When the point defect Ag<sub>Sn</sub> in a sheet of ordered Ge<sub>0.5</sub>Sn<sub>0.5</sub>I<sub>2</sub> (dopant: Ag, 16.7%) is calculated with DFT (LDA), the work function is 5.77 eV. We ran DFT-PBEsol on a monoclinic ordered RuSbTe<sub>0.5</sub>S<sub>0.5</sub>(001) slab (space group P2<sub>1</sub>) (6.0 Å thin film) and found that its work function is 4.09 eV. When a half-Heusler ScAuSn(110) slab (9.1 Å thin film) is calculated with vdW-DF-C09, the work function is 3.94 eV. When a monoclinic ordered Hf<sub>0.75</sub>Zr<sub>0.25</sub>N(010) slab (space group C2/m) (4.8 Å thin film) is calculated with DFT-PBEsol, the work function is 3.61 eV. When the (110) surface of WMoGe2Si2 (space group C2/m) (6.0 Å film) is calculated with DFT-PBEsol, the work function is 4.94 eV. We ran DFT-PBE on a monoclinic TaGeSi(001) slab (space group C2) (20.0 Å thin film) and found that its work function is 4.37 eV. When a monoclinic AuInSn(110) slab (space group C2/m) (10.7 Å thin film) is calculated with DFT-PBE, the work function is 4.11 eV. We ran DFT-PBEsol on the (110) surface of TiTaNbC3 (space group I4mm) (6.7 Å film) and found that its work function is 3.67 eV. We ran DFT-r2SCAN on a monoclinic PdNiSi<sub>2</sub>(010) slab (space group P2<sub>1</sub>/m) (6.8 Å thin film) and found that its work function is 4.68 eV. We ran DFT-PBE on the (001) surface of Pd3B (space group Pnma) (12.1 Å film) and found that its work function is 4.82 eV. When a (110) film of In (about 13 Å thick, with Ag for the outermost In) is calculated with DFT-PBEsol, the work function is 4.26 eV. We ran DFT (LDA) on a monoclinic ordered W<sub>0.5</sub>Mo<sub>0.5</sub>Si<sub>2</sub>(100) slab (space group C2/m) (3.9 Å thin film) and found that its work function is 4.59 eV. When a delta-TaNi<sub>3</sub>(100) slab (6.4 Å thin film) is calculated with DFT-PBEsol, the work function is 4.68 eV. When the (010) surface of Pt2SSe2Te (space group Cm) (7.6 Å film) is calculated with DFT-PBEsol, the work function is 5.06 eV. We ran DFT-PBE on a 3R-CuScO<sub>2</sub>(10-10) slab (3.7 Å thin film) and found that its work function is 4.43 eV. We ran DFT-PBEsol on a hexagonal ordered Hf<sub>0.25</sub>Zr<sub>0.75</sub>(0001) slab (space group P6<sub>3</sub>/mmc) (10.2 Å thin film) and found that its work function is 4.34 eV. We ran DFT (LDA) on an orthorhombic CaSb<sub>2</sub>(100) slab (space group Cmcm) (11.4 Å thin film) and found that its work function is 3.90 eV. When the (0001) surface plane of karelianite (V<sub>2</sub>O<sub>3</sub>) (9.5 Å thin film) is calculated with optB88-vdW, the work function is 3.07 eV. When V2O3 (R-3c) is measured, the work function is 4.9 eV (average for clean surface). We ran DFT-PBEsol on a cubic Ta<sub>2</sub>MoCo(110) slab (space group Fm-3m) (8.9 Å thin film) and found that its work function is 4.29 eV. When a monoclinic CoCu(100) slab (space group C2/m) (12.3 Å thin film) is calculated with DFT-PBE, the work function is 4.83 eV. We ran DFT-r2SCAN on a tetragonal LaCo<sub>2</sub>Ge<sub>2</sub>(101) slab (space group I4/mmm) (3.8 Å thin film) and found that its work function is 4.30 eV. When a tetragonal Co<sub>2</sub>ZrSi<sub>2</sub>(100) slab (space group I4/mmm) (3.7 Å thin film) is calculated with revPBE, the work function is 4.50 eV. When the (110) surface of HfZrC2 (space group P4/mmm) (4.7 Å film) is calculated with DFT-PBE, the work function is 3.02 eV. When a CsCl-type TiCo(110) slab (8.4 Å thin film) is calculated with DFT-r2SCAN (remark: doubtful), the work function is 4.13 eV.